DFT results

ordered SrBiCuS2Te0.5Se0.5 [Amm2]; DFT (LDA); calculated electronic band gap 0.6 eV